Formula & Case & Theory & Remark & Result \\
\hline
a-InGaZnO$_{4}$ & O atom (bonded to 3 In; 1.81 Å from the defect) at interstitial H (charge +1; as a hydroxyl; nearest metals Ga at 2.4 Å, In at 2.5 Å, In at 2.7 Å, In at 2.9 Å and In at 3.0 Å) & HSE06 on r2SCAN geometries & such values missed their lab check; a learned potential made the glass & oxygen-17 quadrupolar coupling C_Q 4.13 MHz \\
amorphous SiO$_{2}$ with 4.1 OH per 100 Å² of surface & reaction [C4H9O3P]H* + Mo(NtBu)2(NMe2)2 → [C4H9O3P]Mo(NtBu)2(NMe2)* + HNMe2 (Mo(NtBu)2(NMe2)2 = bis(tert-butylimido)bis(dimethylamido)molybdenum) at a full inhibitor layer of butylphosphonic acid (bound by BuPO3H2 + OH* → PC4H10O3* + H2O; 3.4 per nm²), less one molecule per cell,, 1.45 nm² slab cell, gas phase at 10 Pa & transition-state theory on r2SCAN+rVV10 & not checked against measurements; a lower path may exist; from a constrained structure, not a true saddle; one patch of a glass that a learned potential made; the slab has a lower form; the top may be a constrained point on the way into the layer; with estimated vibrations & Arrhenius activation energy at 250 °C, relative to the adsorbed state 0.41 eV; log10(A / s⁻¹) for the reaction from the adsorbed state at 250 °C 7.8; log10 of the rate constant from the adsorbed state in s⁻¹ at 250 °C 3.9; log10 of the reactive uptake coefficient at 250 °C -7.2 \\